Crystal	Symmetry	Case	Theory	Remark	Result
Cu_2 on O-terminated TiN(111), O filling every site of the next N layer	-	most favorable lying-down configuration	r²SCAN+rVV10	an idealized termination	shortest Cu-Cu distance within the cluster 2.29 Å; shortest distance to a surface O atom 1.87 Å; net Bader charge on the cluster 0.78 e; net Hirshfeld spin moment on the cluster 0.8 μB; adhesion energy against the free cluster frozen in this shape (positive if bound) 1.81 eV
Zr(NMe2)4 adsorbed on bare Si(100), with buckled dimers (p(2×2))	-	molecular adsorption, coverage 0.85 nm⁻²	r²SCAN+rVV10	-	net Bader charge on the adsorbate -0.37 e; vacuum level shift on adsorption -1.45 eV
SiHF2 on the Mo/Si-terminated (110) surface of tetragonal MoSi2	-	-	optB88-vdW//rev-vdW-DF2	the same calculation in rev-vdW-DF2 missed its lab check	formation energy (against HF(g), SiH4(g) and H2(g)) -3.51 eV
isolated system of one neutral potassium atom and one neutral rhenium atom	-	energetically lowest electronic state obtained	scalar-relativistic r²SCAN	-	highest occupied orbital energy (0.3 Å apart) -5.83 eV; highest occupied orbital energy (0.35 Å apart) -6.70 eV; highest occupied orbital energy (0.4 Å apart) -6.46 eV; highest occupied orbital energy (0.45 Å apart) -6.43 eV; highest occupied orbital energy (0.5 Å apart) -6.54 eV; highest occupied orbital energy (0.6 Å apart) -6.57 eV
α-cristobalite SiO2(101) terminated by 4.9 non-geminal single silanol groups per nm²	-	reaction O-SiMe2(NMe2)* + OH → O-SiMe(NMe2)(CH2)* + H2O (hydrogen abstraction by a radical; following O-H* + SiMe2(NMe2)2 → O-SiMe2(NMe2)* + HNMe2; the grafted Si is bonded to one O of the surface), 1.63 nm² slab cell	ωB97M-V//r²SCAN+rVV10 with a CCSD(T) cluster correction	not checked against measurements; no saddle was found	overall barrier (largest rise from any state to a later one, desorption included) 0.13 eV
bare RuAl(110)	-	surface Al atom (bonded to 6 Ru and Al, and to N and Si of the adsorbate; 0.2 Å above the adsorbate-free surface's top heavy atom) beside reacted SiH3(NEt2) (split into C4H11NSi (on Al and Ru) and 2 × H (on Ru)), coverage 1.00 per nm²	r²SCAN ΔSCF on r²SCAN+rVV10 geometries	its lab check passed, but had no case like this; its calibration, in a metal, may not carry over; other products may be lower	core-level Al 2p3/2 binding energy (from the Fermi level, calibrated to one measured line) 72.27 eV
Hf0.5Zr0.5O2 (polar orthorhombic Pca2₁) doped with Ca on 3.12% of the cation sublattice and charge-balanced by vacancies on 1.56% of O sites	-	uniform cation-plane-crossing switching path through Pbcm (oxygen crosses), (111) film, ε_biax = +1%, one quasirandom Zr16Hf15CaO63 cell	r2SCAN meta-GGA	the same calculation in r2SCAN+rVV10 missed its lab check; real films switch at far lower fields	intrinsic coercive field from the path's steepest slope (forward) 18.5 MV/cm; intrinsic coercive field from the path's steepest slope (backward) 17.4 MV/cm
solid Zn(C9H16NO2)2 (C9H16NO2 has SMILES COCCCN=C(C)C=C(C)[O-])	-	molecular crystal, space group P2/c, 2 formula units per primitive cell	rev-vdW-DF2	this method missed its lab check on differences between like compounds; melting and decomposition are ignored; this method overstates metal-organics' vapor pressures, on average over tenfold; a very soft mode may overstate the entropy and pressure; this functional's sublimation energies depend on the pseudopotentials	log10 of the vapor pressure in Pa (25 °C) -7.0; log10 of the vapor pressure in Pa (125 °C) 0.3; log10 of the vapor pressure in Pa (175 °C) 2.6; log10 of the vapor pressure in Pa (225 °C) 4.5; sublimation temperature at a vapor pressure of 1 Torr 436 K
C	No. 227	substitutional O on the C site at the 90° Shockley partial dislocation, Burgers vector 1/6⟨112⟩, line along ⟨110⟩, glide plane (111), core structure: glide set, with the double-period reconstruction, one defect per 10.1 Å of line	HSE06 on r²SCAN geometries	not checked against measurements	most stable charge state (at the core, Fermi level at mid-gap) 0.00 e; most stable charge state (in the bulk, Fermi level at mid-gap) 0.00 e; transition level above the bulk valence band (+1/0, at the core) 1.18 eV; transition level above the bulk valence band (0/-1, at the core) 3.13 eV; transition level above the bulk valence band (+2/+1, in the bulk) 0.30 eV; transition level above the bulk valence band (+1/0, in the bulk) 2.06 eV
non-crystalline InGaZnO4	-	Ga atom (bonded to 5 O; 3.66 Å from the defect) at interstitial H (charge +1; as a hydroxyl; nearest metals Ga at 2.3 Å, Zn at 2.6 Å, In at 2.8 Å, In at 2.9 Å and In at 3.0 Å)	HSE06 on r²SCAN geometries	such values missed their lab check; a learned potential made the glass; includes a lasting rearrangement of the glass	quadrupole coupling C_Q of ⁷¹Ga 5.9 MHz
the reaction CH4* → CH3* + H* on tetragonal WSi2(112)	-	-	non-spin-polarized r²SCAN+rVV10//rev-vdW-DF2	the same calculation in rev-vdW-DF2 missed its lab check; these minima needn't be the lowest	forward barrier from the local minimum just before the transition state 1.401 eV; reverse barrier from the local minimum just after the transition state 1.806 eV
amorphous Si2N2O (1.7 NH2/nm², 3.4 OH/nm², 3.4 NH/nm²)	-	HfCl4 adsorbed on a full inhibitor layer of (dimethylamino)trimethylsilane (bound by SiMe3(NMe2) + H* → SiC3H9* + C2H7N; 2.5 per nm²), lateral cell area 1.18 nm², under 10 Pa of gas	transition-state theory on ωB97M-V//r²SCAN+rVV10	not checked against measurements; one patch of a glass that a learned potential made; the slab has a lower form; with estimated vibrations	log10 of the equilibrium fractional coverage by the intact molecule, ignoring reactions (250 °C) -7.2